DFT results

## (001) CaCuScSe₃ surface [P2₁/m, No. 11], 16.9 Å slab
PBEsol results
ionization energy: 4.88 eV

## (112̄0) Br₂HK surface [P6₃/mmc, No. 194], 12.8 Å slab
optPBE-vdW results
ionization energy: 6.47 eV